{"compound": "O-substituted TiN(100) (2.8 O per nm² on N sites), initially bare", "system": "recoil ejection of TiO from the surface, outward-normal kick to the whole TiO group incl. shared ligands, 3 Ti-N, 1 Ti-O and 4 O-Ti bonds to the surface, Ti 0.22 Å below the highest atom, 0.71 nm² cell, 0 K, one trajectory, 11.07 eV recoil", "method": "r2SCAN molecular dynamics", "z(103.59 fs) − z(0) for TiO [Å]": 3.56, "z(128.36 fs) − z(0) for TiO [Å]": 4.02}